Simulation summary

AM05 gives Er [P63/mmc] (remark: 4f moments left out) a spin contribution to the Er magnetic moment of 0.00 μB. In the lab, it shows an ordered moment of 9 μB (hcp, for Er, neutron diffraction).